Q: What does HISS give for the point defect Pd_Cu (site 3 of 3) in TiCu3Zn4 (P4/mmm) (1/12 substitution)?
A: The density of electronic states g(E) within roughly 0.4 eV on either side of the Fermi level is 0.365 states/eV per atom.

Task: estimate the DFT (r2SCAN) result for YCu3Al2 (P6/mmm).
Answer: density of electronic states g(E) within roughly 0.4 eV on either side of the Fermi level 0.405 states/eV per atom

Q: What does hybrid DFT (HSE06) give for ScHf2Al3 (Imma)?
A: The density of electronic states g(E) within roughly 0.4 eV on either side of the Fermi level is 0.575 states/eV per atom.

Q: What does HSE12 give for C substituting for S (4-fold site) in Nb3S4 (P63/m) (6.25% C)?
A: The density of electronic states g(E) within roughly 0.4 eV on either side of the Fermi level is 0.133 states/eV per atom.

Task: estimate the optB88-vdW result for Hf substituting for Ti (site 1 of 2) in Ti (C2/m) (1 in 36).
Answer: density of electronic states g(E) within roughly 0.4 eV on either side of the Fermi level 1.474 states/eV per atom

Q: What does HSE06+D3(BJ) give for a neutral Zr vacancy (site 4 of 4) in HfZr4Se7Te3 (P3m1) (45-atom cell)?
A: The density of electronic states g(E) within roughly 0.4 eV on either side of the Fermi level is 0.248 states/eV per atom.

Task: estimate the DFT (PBEsol) result for Fe12Co3Ni (Pm-3m).
Answer: density of electronic states g(E) within roughly 0.4 eV on either side of the Fermi level 0.830 states/eV per atom, spin polarization around the Fermi energy -14.99 %, largest single-site spin moment (m_max) 2.559 Bohr magnetons, magnetocrystalline anisotropy K per atom (K > 0 for an easy axis) 0.000 meV/atom, E_MCA/V (easy axis positive) 0.000 MJ/m³ and μ_orb of the most magnetic element 0.046 Bohr magnetons

Q: What does DFT (PBEsol) give for the neutral point defect V_N (site 2 of 3) in Ti3CrCN3 (R3m) (32-site supercell)?
A: The density of electronic states g(E) within roughly 0.4 eV on either side of the Fermi level is 0.420 states/eV per atom, the spin polarization around the Fermi energy is 5.83 %, the total magnetic moment per cell is 7.468 Bohr magnetons and the largest single-site spin moment (m_max) is 2.058 Bohr magnetons.

Q: What does DFT (r2SCAN) give for the neutral point defect O_i in Hf3TaSe8 (P-3m1) (36-site supercell)?
A: The density of electronic states g(E) within roughly 0.4 eV on either side of the Fermi level is 0.215 states/eV per atom.

Task: estimate the BEEF-vdW result for Ba8Pt3Pd2 (C2/m).
Answer: density of electronic states g(E) within roughly 0.4 eV on either side of the Fermi level 0.542 states/eV per atom

Task: estimate the hybrid DFT (HSE06) result for the point defect In_Sn (site 2 of 3) in AuCu2Sn3 (P-3m1) (1/18 substitution).
Answer: density of electronic states g(E) within roughly 0.4 eV on either side of the Fermi level 0.280 states/eV per atom

Task: estimate the vdW-DF3-opt2 result for the point defect Si_Ga in NiGaSn (F-43m) (1/8 substitution).
Answer: density of electronic states g(E) within roughly 0.4 eV on either side of the Fermi level 0.359 states/eV per atom

Task: estimate the hybrid DFT (HSE06) result for the point defect Pd_Ag (next to 4 Ag and 8 Al) in Ag3Al5 (P-4m2) (1/12 substitution).
Answer: density of electronic states g(E) within roughly 0.4 eV on either side of the Fermi level 0.320 states/eV per atom

Q: What does DFT (PBEsol) give for Ru3Cu8 (C2/m)?
A: The density of electronic states g(E) within roughly 0.4 eV on either side of the Fermi level is 0.998 states/eV per atom.

Task: estimate the DFT (PBEsol) result for a neutral C vacancy (site 5 of 5) in ZrTi3CrC5 (R3m) (40-atom cell).
Answer: density of electronic states g(E) within roughly 0.4 eV on either side of the Fermi level 0.326 states/eV per atom, spin polarization around the Fermi energy 14.95 %, total magnetic moment per cell 1.605 Bohr magnetons and largest single-site spin moment (m_max) 1.216 Bohr magnetons

Task: estimate the HISS result for the neutral point defect Si_Sn (next to 1 Ge, 2 Si and 1 Sn) in ordered Sn0.25Ge0.625Si0.125 (Cm) (32-site supercell).
Answer: density of electronic states g(E) within roughly 0.4 eV on either side of the Fermi level 0.022 states/eV per atom

Q: What does DFT (PBEsol) give for the point defect O_N (next to 1 Hf, 1 Ti and 4 Zr) in ordered Hf0.2Zr0.6Ti0.2N (I4mm) (10% O-doped)?
A: The density of electronic states g(E) within roughly 0.4 eV on either side of the Fermi level is 0.368 states/eV per atom.

Task: estimate the DFT-LDA result for MgAlScCd (I4/mmm).
Answer: density of electronic states g(E) within roughly 0.4 eV on either side of the Fermi level 0.470 states/eV per atom

Task: estimate the DFT (PBEsol) result for the neutral point defect V_Hf (site 3 of 3) in Hf5ZrN5 (C2/m) (33-site supercell).
Answer: density of electronic states g(E) within roughly 0.4 eV on either side of the Fermi level 0.343 states/eV per atom

Task: estimate the vdW-DF result for the neutral point defect La_Al (site 1 of 3) in La2Ag3CuAl4 (P-4m2) (40-site supercell).
Answer: density of electronic states g(E) within roughly 0.4 eV on either side of the Fermi level 0.633 states/eV per atom

Q: What does r²SCAN+rVV10 give for the point defect Be_Co in hcp Co (1/36 substitution)?
A: The density of electronic states g(E) within roughly 0.4 eV on either side of the Fermi level is 0.840 states/eV per atom, the spin polarization around the Fermi energy is -65.97 % and the largest single-site spin moment (m_max) is 1.849 Bohr magnetons.

Q: What does rMS-RPBEl give for a neutral Cu-on-Zn antisite (next to 10 Cu and 4 Zn) in Cu4Zn3 (I4/mmm) (35-atom cell)?
A: The density of electronic states g(E) within roughly 0.4 eV on either side of the Fermi level is 0.275 states/eV per atom.

Q: What does DFT (PBEsol) give for a neutral Sn vacancy in La5Sn3Br (P63/mcm) (36-atom cell)?
A: The density of electronic states g(E) within roughly 0.4 eV on either side of the Fermi level is 0.913 states/eV per atom.

Q: What does r²SCAN+SOC give for the point defect Li_Pd (11-fold site) in Pd2Ge (P31m) (1/18 substitution)?
A: The density of electronic states g(E) within roughly 0.4 eV on either side of the Fermi level is 0.198 states/eV per atom.